DFT results

Task: estimate the DFT-HSE06 result for As on In's site in zinc-blende InP (F-43m) (net spin 1 μB at charge +1 and 0 μB at charge 0) (remark: such values missed their lab check).
Answer: emission width at 0 K (electron capture at charge +1) 0.16 eV and emission width at 0 K (hole capture at charge 0) 0.16 eV

Q: What does DFT-HSE06 give for a Fe interstitial (Feᵢ) in m-HfO₂ (total spin moment of 3 μB in the +1 charge state and 2 μB in the 0 charge state) (remark: a lower electronic state was found; one vibration describes it poorly; the host also self-traps holes; such values missed their lab check)?
A: The emission width at 0 K (hole capture at charge 0) is 0.39 eV.

Task: estimate the DFT-HSE06 result for the Te–Te complex (TeSi–TeSi) in Si (total spin moment of 1 μB in the +1 charge state and 0 μB in the 0 charge state) (remark: depends on the cell's size; such values missed their lab check).
Answer: emission width at 0 K (electron capture at charge +1) 0.03 eV and emission width at 0 K (hole capture at charge 0) 0.03 eV

Q: What does HISS give for a Cr atom occupying a Zn lattice site (CrZn) in ZnSe (total spin moment of 3 μB in the +1 charge state and 4 μB in the 0 charge state) (remark: such values missed their lab check)?
A: The emission width at 0 K (electron capture at charge +1) is 0.21 eV.

Task: estimate the DFT-r2SCAN result for a N interstitial (Nᵢ) in cubic diamond (C) (total spin moment of 1 μB in the 0 charge state and 0 μB in the -1 charge state) (remark: such values missed their lab check).
Answer: emission width at 0 K (electron capture at charge 0) 0.17 eV and emission width at 0 K (hole capture at charge -1) 0.17 eV

Q: What does DFT-HSE06 give for vanadium (V, which isn't a vacancy) on Si's site next to a vacancy of C in 4H-SiC (P63mc) (on the hexagonal site of C and the quasi-cubic site of Si, net spin 0 μB at charge -1 and 1 μB at charge -2, in a metastable form at charge -1) (remark: may be a broken-symmetry spin state; a lower electronic state was found; such values missed their lab check)?
A: The emission width at 0 K (electron capture at charge -1) is 0.38 eV and the emission width at 0 K (hole capture at charge -2) is 0.37 eV.

Q: What does HISS give for Zn on Ga's site next to a vacancy of As in zinc-blende GaAs (F-43m) (net spin 0 μB at charge +2 and 1 μB at charge +1) (remark: one charge is never the lowest (negative U); such values missed their lab check)?
A: The emission width at 0 K (electron capture at charge +2) is 0.11 eV.

Q: What does HISS give for Si on Hf's site next to a vacancy of O in HfZrO4 (Pc) (on the O site with 2 Hf + 1 Zr neighbours at a mean 2.11 Å, net spin 0 μB at charge 0 and 1 μB at charge -1, in a metastable form at charge 0) (remark: one vibration describes it poorly; the host also self-traps holes; such values missed their lab check)?
A: The emission width at 0 K (hole capture at charge -1) is 0.41 eV.

Task: estimate the HISS result for the Si–H complex (Si_{Ga}–Hᵢ) in GaN (total spin moment of 1 μB in the +1 charge state and 0 μB in the 0 charge state) (remark: one charge is never the lowest (negative U); the pair isn't bound at some charges; such values missed their lab check).
Answer: emission width at 0 K (electron capture at charge +1) 0.61 eV

Q: What does DD-r2SCAN give for Be on Ga's site in β-Ga2O3 (C2/m) (on the Ga site with 4 O neighbours at a mean 1.84 Å, net spin 2 μB at charge +1 and 1 μB at charge 0) (remark: the same atoms are lower as another defect; such values missed their lab check)?
A: The emission width at 0 K (electron capture at charge +1) is 0.58 eV.

Q: What does DFT-HSE06 give for a N atom occupying an O lattice site (NO) in cubic Sc₂O₃ (Ia3̄) (total spin moment of 2 μB in the +3 charge state and 1 μB in the +2 charge state) (remark: one charge is never the lowest (negative U); such values missed their lab check)?
A: The emission width at 0 K (electron capture at charge +3) is 0.66 eV.

Task: estimate the DFT-HSE06 result for the vacancy–F complex (V_{In}–Fᵢ) in bixbyite In₂O₃ (at the In site with 6 O neighbors (average distance 2.19 Å), spin moment 2 μB in the 0 charge state and 1 μB in the -1 charge state) (remark: the same atoms are lower as another defect; one charge is never the lowest (negative U); the host also self-traps holes; such values missed their lab check).
Answer: emission width at 0 K (hole capture at charge -1) 0.44 eV

Q: What does DFT-r2SCAN give for a vanadium atom occupying an Al lattice site in AlN (total spin moment of 0 μB in the +2 charge state and 1 μB in the +1 charge state) (remark: such values missed their lab check)?
A: The emission width at 0 K (electron capture at charge +2) is 0.61 eV.

Q: What does DFT-r2SCAN give for a N atom occupying an O lattice site (NO) in C-type Y₂O₃ (spin state with total moment 1 μB for defect charge +4 and 2 μB for defect charge +3, metastable form of the defect at charge +3) (remark: it has rearranged away from the named sites; one charge is never the lowest (negative U); a lower electronic state was found; the host also self-traps holes; such values missed their lab check)?
A: The emission width at 0 K (hole capture at charge +3) is 0.47 eV.

Task: estimate the HISS result for an As-on-B antisite (AsB) in cubic BAs (F4̄3m) (total spin moment of 0 μB in the +2 charge state and 1 μB in the +1 charge state) (remark: such values missed their lab check).
Answer: emission width at 0 K (electron capture at charge +2) 0.12 eV and emission width at 0 K (hole capture at charge +1) 0.12 eV

Q: What does DFT-r2SCAN give for a vacancy on the P sublattice (VP) in GaP (total spin moment of 0 μB in the +3 charge state and 1 μB in the +2 charge state) (remark: one charge is never the lowest (negative U); one charge would lose its carrier to a band; such values missed their lab check)?
A: The emission width at 0 K (electron capture at charge +3) is 0.15 eV.

Q: What does DFT-r2SCAN give for a Bi atom occupying a Si lattice site (BiSi) in sinoite (Si₂N₂O) (total spin moment of 0 μB in the -1 charge state and 1 μB in the -2 charge state) (remark: it has rearranged away from the named sites; one charge is never the lowest (negative U); such values missed their lab check)?
A: The emission width at 0 K (hole capture at charge -2) is 0.49 eV.

Task: estimate the DFT-r2SCAN result for Ni on Ti's site in rutile TiO2 (P42/mnm) (net spin 0 μB at charge 0 and 1 μB at charge -1) (remark: the same atoms are lower as another defect; the spin is unsure; a lower electronic state was found; depends on the cell's size; such values missed their lab check).
Answer: emission width at 0 K (electron capture at charge 0) 0.48 eV

Task: estimate the HISS result for Tc on Zr's site in monoclinic ZrO2 (P21/c) (net spin 2 μB at charge -1 and 1 μB at charge -2) (remark: the spin is unsure; the host also self-traps holes; such values missed their lab check).
Answer: emission width at 0 K (hole capture at charge -2) 0.57 eV

Q: What does DFT-HSE06 give for N on O's site in rutile GeO2 (P42/mnm) (net spin 1 μB at charge +4 and 0 μB at charge +3, in a metastable form at charge +3) (remark: it has rearranged away from the named sites; the same atoms are lower as another defect; one charge is never the lowest (negative U); such values missed their lab check)?
A: The emission width at 0 K (electron capture at charge +4) is 0.72 eV.

Q: What does DFT-r2SCAN give for a Pt interstitial (Ptᵢ) in sapphire (Al₂O₃) (total spin moment of 1 μB in the +3 charge state and 0 μB in the +2 charge state) (remark: the same atoms are lower as another defect; a lower electronic state was found; such values missed their lab check)?
A: The emission width at 0 K (electron capture at charge +3) is 0.74 eV.

Task: estimate the DD-r2SCAN result for the Al–As complex (AlSi–AsSi) in alpha-quartz SiO₂ (P3₂21) (total spin moment of 1 μB in the -1 charge state and 0 μB in the -2 charge state) (remark: one charge is never the lowest (negative U); the pair isn't bound at some charges; such values missed their lab check).
Answer: emission width at 0 K (electron capture at charge -1) 0.78 eV and emission width at 0 K (hole capture at charge -2) 0.69 eV

Q: What does DD-r2SCAN give for the C–vacancy complex (CSi–VN) in beta-Si₃N₄ (at the N site with 3 Si neighbors (average distance 1.73 Å), spin moment 0 μB in the +1 charge state and 1 μB in the 0 charge state) (remark: such values missed their lab check)?
A: The emission width at 0 K (electron capture at charge +1) is 0.57 eV and the emission width at 0 K (hole capture at charge 0) is 0.81 eV.

Task: estimate the HISS result for the Mg–vacancy complex (MgZn–VIn) in ZnGaInO₄ (P2/m) (with an ordered cation distribution, In sublattice site surrounded by 6 O at 2.19 Å on average, net spin moment 1 μB when the charge is -2 and 0 μB when it is -3) (remark: the same atoms are lower as another defect; the pair isn't bound at some charges; such values missed their lab check).
Answer: emission width at 0 K (hole capture at charge -3) 0.53 eV

Q: What does HISS give for In on Ge's site next to a vacancy of Ge in diamond-cubic Ge (Fd-3m) (net spin 1 μB at charge -2 and 0 μB at charge -3) (remark: it has rearranged away from the named sites; such values missed their lab check)?
A: The emission width at 0 K (electron capture at charge -2) is 0.06 eV and the emission width at 0 K (hole capture at charge -3) is 0.05 eV.

Q: What does DFT-r2SCAN give for a Zr atom occupying a Cd lattice site (ZrCd) in CdTe (total spin moment of 0 μB in the +2 charge state and 1 μB in the +1 charge state) (remark: such values missed their lab check)?
A: The emission width at 0 K (electron capture at charge +2) is 0.13 eV and the emission width at 0 K (hole capture at charge +1) is 0.13 eV.